[r²SCAN+rVV10] OH–Si(111) with one OH on every atop site, band of the O-H stretch of OH bonded to Hf and Si (2 modes per cell) at the reacting site after the step O-H* + HfCl4 → O-HfCl3* + HCl, lateral cell size 1.2 nm² (remark: not checked against measurements; an idealized termination; the product may have lower forms): infrared intensity (per cell, field normal to the surface) = 35 km/mol